Computed values

crystal, symmetry, system, method, computed band-gap energy [eV], experiment
La2Rh3Ge, P63/mmc, -, HSE06 hybrid DFT, 0.00, -
CsRbTe, P4/nmm, -, evGW0@r2SCAN, 3.28, -
PdIr4Nb5, "P4/mmm, No. 123", "(101) slab, film thickness 5.6 Å", HSE06 hybrid DFT, 0.00, -
CoIr, "P-3m1, No. 164", "(10-11) slab, film thickness 8.8 Å", HSE06 hybrid DFT, 0.00, -
RhIrLa2Mg4, "Amm2, No. 38", "(010) slab, film thickness 10.4 Å", HSE12s, 0.00, -
sodium carbodiimide, "C2/m, No. 12", -, DFT-LDA, 3.46, -
W3Nb2Ta, "P4/mmm, No. 123", -, HSE03, 0.00, -
CoLa2Si, "R3m, No. 160", "(11-20) slab, film thickness 6.1 Å", HSE06 hybrid DFT, 0.00, -
InAuCa, "Pnma, No. 62", "(100) slab, film thickness 14.6 Å", HSE12, 0.00, -
Ga2Cu2ScY, "P-3m1, No. 164", "(11-20) slab, film thickness 6.4 Å", DFT (PBEsol), 0.00, -
PtCu3, I4/mmm, "(100) surface, 7.4 Å film", HSE06 hybrid DFT, 0.00, "bulk PtCu3 (disordered fcc (A1), Fm-3m): band gap = 0 eV (metallic, no gap)"
SnTi3, -, "(110) surface slab, thickness ≈ 10 Å", HISS, 0.00, -
Rh2O3, Pbcn, "(100) surface, 10.8 Å film", HSE06 hybrid DFT, 2.15, "bulk Rh2O3 (I, R-3c): band gap = 1.4 eV"
AgRbH2Br4, "I222, No. 23", "(010) slab, film thickness 4.0 Å", HISS, 5.22, -
ordered MgS0.5Se0.5, "I-42d, No. 122", "(110) slab, film thickness 12.3 Å", r2SCAN meta-GGA, 3.56, -
Mg3Si2, "P4_32_12, No. 96", "(100) slab, film thickness 10.4 Å", HSE12s, 0.00, -